Computed values

bare amorphous InGaZnO4, surface Zn atom (bonded to 3 O; 1.7 Å below the adsorbate-free surface's top heavy atom) beside intact adsorbed SiMe3(NHSiMe3), coverage 0.86 per nm² | r2SCAN ΔSCF on r2SCAN+rVV10 geometries (remark: its lab check passed, but had no case like this; one small patch, and a learned potential made the glass; a bond of the surface opens) | binding energy offset of the zinc 2p3/2 photoemission peak from the substrate's own peak: 0.88 eV | Zn 2p3/2 BE shift from the substrate line (initial-state part only): 0.87 eV | Zn 2p3/2 XPS shift due to final-state effects, measured from the substrate's own peak: 0.01 eV